Cs3MnH5 (I4/mcm, No. 140), neutral Li in an interstitial position, 36-atom host supercell, chemical potentials taken from the elemental phases by mBEEF (remark: doubtful: it includes the strain energy of another functional's geometry) => formation enthalpy 0.99 eV
CaPdRhGe2 (I-4m2, No. 119), neutral vacancy on the Pd sublattice, 25-atom host supercell, chemical potentials taken from the elemental phases by PBEsol => formation enthalpy 1.15 eV
VTiCN (R3m), neutral C vacancy (next to 6 V), 32-atom cell, from the pure elements by PBEsol => formation enthalpy -0.27 eV
Hf3Ti2C2N3 (R-3m, No. 166), neutral Ti-on-Hf antisite defect (next to 6 C), 40-atom host supercell, chemical potentials taken from the elemental phases by r2SCAN => formation enthalpy 0.18 eV
ordered Ga0.25Al0.75As (P3m1, No. 156), neutral Ga-on-As antisite defect (site 4 of 4), 32-atom host supercell, chemical potentials taken from the elemental phases by PBEsol (remark: doubtful) => formation enthalpy 2.59 eV
ordered Hf0.8Zr0.2S2 (P-3m1, No. 164), neutral native Zr interstitial, 60-atom host supercell, chemical potentials taken from the elemental phases by r2SCAN+D3(BJ) => formation enthalpy -1.55 eV
monoclinic Rb2KYF6, neutral vacancy on the Y sublattice, 40-atom host supercell, chemical potentials taken from the elemental phases by PET-OMat-S (machine-learned potential) => formation enthalpy 17.95 eV
V2Al (I4/mmm, No. 139), neutral B in an interstitial position, 27-atom host supercell, Al-rich regime by PBEsol => formation enthalpy 0.78 eV
ordered In0.4Al0.6P (I-4m2, No. 119), neutral vacancy on the P sublattice (next to 2 Al and 2 In), 30-atom host supercell, chemical potentials taken from the elemental phases by TPSS (remark: doubtful: it includes the strain energy of another functional's geometry) => formation enthalpy 3.21 eV
epsilon-Ti2N, neutral vacancy on the N sublattice, 24-atom host supercell, Ti-rich regime by r2SCAN => formation enthalpy 0.18 eV
Mg5Ta3N8 (R-3m, No. 166), neutral vacancy on the N sublattice (next to 3 Mg and 3 Ta), 32-atom host supercell, chemical potentials taken from the elemental phases by HSE06 (remark: doubtful: it includes the strain energy of another functional's geometry) => formation enthalpy 3.65 eV
W3MoS2Se6 (P-6m2, No. 187), neutral native Mo interstitial, 36-atom host supercell, chemical potentials taken from the elemental phases by LDA (remark: doubtful: it includes the strain energy of another functional's geometry) => formation enthalpy 2.52 eV
Y8Si3Te3Se (R-3m, No. 166), neutral native Se interstitial, 30-atom host supercell, chemical potentials taken from the elemental phases by SG4 (remark: doubtful: it includes the strain energy of another functional's geometry) => formation enthalpy -4.62 eV
Cu2Sb2Se5, neutral vacancy on the Se sublattice (next to 2 Cu) in a sheet, 36-atom host supercell, chemical potentials taken from the elemental phases by HSE06 (remark: doubtful: it includes the strain energy of another functional's geometry) => formation enthalpy -0.32 eV
La5Zn2Te (I4/mcm, No. 140), neutral native Te interstitial, 32-atom host supercell, chemical potentials taken from the elemental phases by HSE06 (remark: doubtful: it includes the strain energy of another functional's geometry) => formation enthalpy -1.59 eV
BaFeRhP2 (I-4m2, No. 119), neutral Fe-on-Rh antisite defect, 25-atom host supercell, chemical potentials taken from the elemental phases by HSE06 (remark: doubtful: it includes the strain energy of another functional's geometry) => formation enthalpy 1.86 eV